| formula | case | method | remark | valence band maximum of the slab's upper half relative to vacuum [eV] | LUMO level of the upper half of the slab relative to vacuum [eV] |
|---|---|---|---|---|---|
| amorphous Al2O3 with F (rearranged, 0.9 HF adsorbed per nm²) | surface unit cell of 1.11 nm² | HSE06//r2SCAN+rVV10 | a rebuilt layer, which a real surface needn't reach; one patch of a glass that a learned potential made | -9.74 | -3.17 |
| β-Si3N4(10-10) with 0.8 HCl/nm² adsorbed on the bare surface | surface unit cell of 1.32 nm² | HSE06//r2SCAN+rVV10 | a rebuilt layer, which a real surface needn't reach | -5.82 | -2.86 |
| hydroxylated anatase TiO2(001) with a terminal OH coverage of 4.7 per nm², in which 4.7 OH per nm² have been replaced by Cl | surface unit cell of 1.28 nm² | r2SCAN+rVV10 | - | -7.91 | -5.93 |
| initially bare AlN(10-10), after adsorbing 8.6 F per nm² | 0.93 nm² cell | r2SCAN+rVV10 | a rebuilt layer, which a real surface needn't reach | -6.88 | -3.06 |
| initially bare amorphous InGaZnO4, after replacing 1.7 O per nm² by 2 Br each | 1.16 nm² cell | r2SCAN+rVV10 | one patch of a glass that a learned potential made | -7.27 | -5.48 |
| previously adsorbate-free (110) face of rutile-structure SnO2 in which 2 chlorine atoms take the place of each of 0.8 oxygen atoms per nm² | surface unit cell of 1.29 nm² | HSE06//r2SCAN+rVV10 | sensitive to the slab's thickness | -8.54 | -6.36 |
| fluorinated (0001) surface of wurtzite ZnO (initial bridging F coverage 5.6 nm⁻²) at an adsorbed HF coverage of 0.9 nm⁻² | surface unit cell of 1.08 nm² | r2SCAN+rVV10 | a rebuilt layer, which a real surface needn't reach; the polar slab has an unscreened field | -6.56 | -4.93 |
| hydroxylated bixbyite In2O3(111), with 3.4 bridging OH per nm², after adsorbing 1.1 HCl per nm² | 1.78 nm² cell | r2SCAN+rVV10 | a rebuilt layer, which a real surface needn't reach | -6.53 | -4.64 |
| Si(111)-Cl surface with 10.4 nm⁻² of additional adsorbed Cl on top of one Cl per top Si atom | surface unit cell of 1.15 nm² | r2SCAN+rVV10 | a rebuilt layer, which a real surface needn't reach; this method missed its lab check on level shifts | -6.10 | -4.95 |
| m-HfO2(001) with 7.6 bridging OH nm⁻², after Br substitution of 7.6 OH nm⁻² | surface unit cell of 1.05 nm² | HSE06//r2SCAN+rVV10 | - | -7.60 | -3.33 |
| hydroxylated hexagonal La2O3(0001) (rearranged, surface OH) with 1.7 HF/nm² adsorbed | surface unit cell of 1.20 nm² | r2SCAN+rVV10 | a rebuilt layer, which a real surface needn't reach | -4.98 | -0.90 |
| GaN(0001) with every outermost Ga singly capped (OH:H2O = 3:1), after adsorptive uptake of 1.9 HF nm⁻² | surface unit cell of 1.05 nm² | HSE06//r2SCAN+rVV10 | the polar slab has an unscreened field; the starting surface has a lower form | -7.64 | -3.41 |
| Cl adsorbed on clean Ge(100)-p(2×2) with tilted dimers, 1.6 atoms/nm² | surface unit cell of 1.28 nm² | HSE06//r2SCAN+rVV10 | r2SCAN+rVV10 missed its lab check on level shifts | -5.65 | -4.80 |
| a-SiO2 (free OH termination) + 0.7 HF(ads)/nm² in a rearranged geometry | surface unit cell of 1.45 nm² | r2SCAN+rVV10 | a rebuilt layer, which a real surface needn't reach; one patch of a glass that a learned potential made | -8.72 | -2.35 |
| (010)-oriented β-Ga2O3 with a hydroxylated surface (5.8 terminal and 5.8 bridging OH/nm² before exchange) on which fluorine has displaced 0.7 OH/nm² | surface unit cell of 1.37 nm² | HSE06//r2SCAN+rVV10 | - | -8.04 | -3.35 |
| 2×1-reconstructed Si0.5Ge0.5(100) surface, one H on each dimer atom, after it has adsorbed 1.6 HF per nm² | surface unit cell of 1.23 nm² | HSE06//r2SCAN+rVV10 | a rebuilt layer, which a real surface needn't reach; one random arrangement of the alloy; r2SCAN+rVV10 missed its lab check on level shifts | -5.44 | -3.55 |
| reconstructed fluorinated monoclinic ZrO2(-111) surface bearing F, after replacement of 2.3 O atoms per nm² with 2 F each | surface unit cell of 1.33 nm² | HSE06//r2SCAN+rVV10 | a rebuilt layer, which a real surface needn't reach | -10.01 | -3.94 |